Calculated properties

crystal; space group; system; theory; result
Cs3RbBr4; I4/mmm; neutral Br interstitial, 32 atoms per supercell; HSE06; "calculated maximum gap around the Fermi energy 2.836 eV; calculated energy of the lowest unoccupied state relative to the highest occupied state 1.387 eV; total magnetization of the cell 1 μB; largest local magnetic moment (spin contribution) 0.495 μB"
In3Ga2AlAs6; P1; -; RS-DDH; "calculated maximum gap around the Fermi energy 0.729 eV; calculated energy of the lowest unoccupied state relative to the highest occupied state 0.729 eV"
KLi2Sb; R3m; -; HSE06; "calculated maximum gap around the Fermi energy 0.974 eV; calculated energy of the lowest unoccupied state relative to the highest occupied state 0.974 eV"
Zn5SSe3Te; R3m; Cl on the S site, 1-in-4 replacement; r2SCAN+D4; "calculated maximum gap around the Fermi energy 0.874 eV; calculated energy of the lowest unoccupied state relative to the highest occupied state 0.000 eV"
WMoSe3Te; P-3m1; -; HSE06+D3(BJ); "calculated maximum gap around the Fermi energy 1.167 eV; calculated energy of the lowest unoccupied state relative to the highest occupied state 1.167 eV"
YScIn2N4; P2/m; neutral Y-on-Sc antisite, 32-atom cell; rev-vdW-DF2; "calculated maximum gap around the Fermi energy 1.823 eV; calculated energy of the lowest unoccupied state relative to the highest occupied state 1.823 eV"
Cu2CdO4; I4_1/a; Hg on the Cd site, 1-in-4 replacement; OFR2; "calculated maximum gap around the Fermi energy 0.364 eV; calculated energy of the lowest unoccupied state relative to the highest occupied state 0.364 eV"
KBi2SbO6; R3; -; HSE06; "calculated maximum gap around the Fermi energy 3.809 eV; calculated energy of the lowest unoccupied state relative to the highest occupied state 3.809 eV"